Calculated properties

Task: estimate the r2SCAN+rVV10 result for ordered CdSe<sub>0.5</sub>S<sub>0.5</sub> (I-42d, No. 122).
Answer: modulus of rigidity 15 GPa and elastic modulus 42 GPa

Task: estimate the HSE06+D3 result for Ge<sub>3</sub>AsP<sub>2</sub> (C2/m, No. 12) (temperature: 300).
Answer: lattice thermal cond. κ<sub>latt</sub> ∥ c (T = 300 K, HSE06, Boltzmann eq.) 11.45 W/(m·K)